First-principles data

Q: What does DFT (PBEsol) give for SrMg2SnGe (space group I4mm) (1 + 1 superlattice)?
A: The formation energy from the elements is -0.47 eV per atom.